DFT results

Calculations on La2Pd2Pt2AgGa3 (space group I212121) with mBEEF (remark: doubtful: it includes the strain energy of another functional's geometry) yield an energy of mixing ΔE$_{mix}$ (reference states: La$_2$Pd$_4$AgGa$_3$ and La$_2$Pt$_4$AgGa$_3$, both in space group P$\bar{4}$m2) of -8.768 meV per atom.